First-principles data

- dysprosium-doped wurtzite AlN (25% of cation sites), unstressed, disorder represented by a single Al36Dy12N48 quasirandom cell: PBEsol v_L along c at constant D 7.33 km s⁻¹
- scandium-doped wurtzite AlN (20.8% of cation sites), unstressed, disorder represented by a single Al38Sc10N48 quasirandom cell: r2SCAN v_L along c at constant D 9.69 km s⁻¹
- wurtzite Al0.67Sc0.33N with La on 12.5% of the cation sites, stress-free, one quasi-random Al26Sc16La6N48 cell: HSE06 v_L along c at constant D 7.77 km s⁻¹
- vacancy-compensated Zn-doped wurtzite AlN (Zn on 18.8% of cation sites, vacancies on 6.25% of N sites), unstressed, disorder represented by a single Al39Zn9N45 quasirandom cell: r2SCAN v_L along c at constant D 9.49 km s⁻¹
- wurtzite Al0.67Sc0.33N with Gd on 16.7% of the cation sites, stress-free, one quasi-random Al24Sc16Gd8N48 cell: r2SCAN v_L along c at constant D 7.16 km s⁻¹
- indium-doped wurtzite Al0.83Sc0.17N (4.17% of cation sites), unstressed, disorder represented by a single Al38Sc8In2N48 quasirandom cell: r2SCAN+rVV10 v_L along c at constant D 9.57 km s⁻¹
- Si-doped wurtzite AlN with Si on 18.8% of cation sites and charge-compensating vacancies on 6.25% of cation sites, unstressed, disorder represented by a single Al36Si9N48 quasirandom cell: LDA v_L along c at constant D 10.53 km s⁻¹
- wurtzite AlN with Ca on 25% of the cation sites and Hf on 25% of the cation sites, stress-free, one quasi-random Al24Ca12Hf12N48 cell: r2SCAN+rVV10 v_L along c at constant D 6.19 km s⁻¹
- yttrium-doped wurtzite GaN (8.33% of cation sites), (0001) thin film under -2% biaxial strain, one quasirandom Ga44Y4N48 supercell: r2SCAN+rVV10 (remark: not checked against measurements) v_L along c at constant D 7.80 km s⁻¹
- Ce-doped wurtzite Zn0.67Mg0.33O with Ce on 2.08% of cation sites and charge-compensating vacancies on 2.08% of cation sites, unstressed, disorder represented by a single Zn30Mg16CeO48 quasirandom cell: r2SCAN+rVV10 (remark: not checked against measurements) v_L along c at constant D 6.69 km s⁻¹
- wurtzite-type AlN with zinc substituted on 8.33% and silicon on 8.33% of the cation sites, (0001) thin film under -3% biaxial strain, one quasirandom Al40Zn4Si4N48 supercell: LDA (remark: not checked against measurements) v_L along c at constant D 11.18 km s⁻¹
- lanthanum-doped wurtzite AlN, 25% of cation sites, column-ordered along the c direction, Al36La12N48 supercell, zero stress: LDA v_L along c at constant D 8.25 km s⁻¹
- wurtzite-type GaN with beryllium substituted on 16.7% and titanium on 16.7% of the cation sites, unstressed, disorder represented by a single Ga32Be8Ti8N48 quasirandom cell: PBEsol (remark: not checked against measurements) v_L along c at constant D 7.62 km s⁻¹
- lanthanum-doped wurtzite Al0.67Sc0.33N (16.7% of cation sites), (0001) thin film under -2% biaxial strain, one quasirandom Al24Sc16La8N48 supercell: LDA (remark: not checked against measurements) v_L along c at constant D 7.26 km s⁻¹
- boron-doped wurtzite AlN (12.5% of cation sites), unstressed, disorder represented by a single Al42B6N48 quasirandom cell: r2SCAN v_L along c at constant D 11.28 km s⁻¹
- wurtzite Al0.75Sc0.25N with Lu on 2.08% of the cation sites, stress-free, one quasi-random Al35Sc12LuN48 cell: LDA v_L along c at constant D 8.79 km s⁻¹
- wurtzite AlN with In on 33.3% of the cation sites, (0001) film at -3% biaxial strain, one quasi-random Al32In16N48 cell: r2SCAN+rVV10 (remark: not checked against measurements) v_L along c at constant D 8.96 km s⁻¹
- wurtzite-type AlN with magnesium substituted on 16.7% and hafnium on 16.7% of the cation sites, (0001) thin film under 0% biaxial strain, one quasirandom Al32Mg8Hf8N48 supercell: r2SCAN+rVV10 (remark: not checked against measurements) v_L along c at constant D 7.71 km s⁻¹
- Si-doped wurtzite Al0.75Sc0.25N with Si on 6.25% of cation sites and charge-compensating vacancies on 2.08% of cation sites, (0001) thin film under -2% biaxial strain, one quasirandom Al32Sc12Si3N48 supercell: r2SCAN (remark: not checked against measurements) v_L along c at constant D 9.64 km s⁻¹
- wurtzite AlN with Zn on 8.33% of the cation sites and Zr on 8.33% of the cation sites, stress-free, one quasi-random Al40Zn4Zr4N48 cell: HSE06 v_L along c at constant D 9.59 km s⁻¹
- boron-doped wurtzite AlN (4.17% of cation sites), (0001) thin film under -1% biaxial strain, one quasirandom Al46B2N48 supercell: PBEsol (remark: not checked against measurements) v_L along c at constant D 11.15 km s⁻¹
- yttrium-doped wurtzite AlN (50% of cation sites), unstressed, disorder represented by a single Al24Y24N48 quasirandom cell: HSE06 v_L along c at constant D 7.12 km s⁻¹
- wurtzite GaN with substitutional Be (4.17% of cations) and substitutional O (4.17% of anions), unstressed, disorder represented by a single Ga46Be2N46O2 quasirandom cell: PBEsol (remark: not checked against measurements) v_L along c at constant D 7.99 km s⁻¹
- aluminum-doped wurtzite Ga0.75Sc0.25N (33.3% of cation sites), unstressed, disorder represented by a single Ga20Al16Sc12N48 quasirandom cell: r2SCAN+rVV10 (remark: not checked against measurements) v_L along c at constant D 8.08 km s⁻¹
- yttrium-doped wurtzite Al0.75Sc0.25N (16.7% of cation sites), unstressed, disorder represented by a single Al28Sc12Y8N48 quasirandom cell: LDA v_L along c at constant D 7.86 km s⁻¹
- yttrium-doped wurtzite Al0.75Sc0.25N (16.7% of cation sites), (0001) thin film under -2% biaxial strain, one quasirandom Al28Sc12Y8N48 supercell: LDA (remark: not checked against measurements) v_L along c at constant D 8.04 km s⁻¹
- wurtzite AlN with Ca on 8.33% of the cation sites and Sn on 8.33% of the cation sites, stress-free, one quasi-random Al40Ca4Sn4N48 cell: PBEsol v_L along c at constant D 9.31 km s⁻¹
- wz-AlN containing Mg and Zr at overall cation-site fractions of 12.5% and 12.5%, with both dopants limited to every other (0001) cation layer, Al36Mg6Zr6N48 supercell, zero stress: HSE06 v_L along c at constant D 9.38 km s⁻¹
- gadolinium-doped wurtzite GaN (16.7% of cation sites), (0001) thin film under -3% biaxial strain, one quasirandom Ga40Gd8N48 supercell: LDA (remark: not checked against measurements) v_L along c at constant D 7.02 km s⁻¹
- wurtzite AlN with Be on 25% of the cation sites and Si on 25% of the cation sites, stress-free, one quasi-random Al24Be12Si12N48 cell: r2SCAN+rVV10 v_L along c at constant D 11.48 km s⁻¹
- lanthanum-doped wurtzite AlN (16.7% of cation sites), (0001) thin film under -2% biaxial strain, one quasirandom Al40La8N48 supercell: r2SCAN+rVV10 (remark: not checked against measurements) v_L along c at constant D 8.97 km s⁻¹
- gadolinium-doped wurtzite AlN (33.3% of cation sites), (0001) thin film under -2% biaxial strain, one quasirandom Al32Gd16N48 supercell: LDA (remark: not checked against measurements) v_L along c at constant D 6.98 km s⁻¹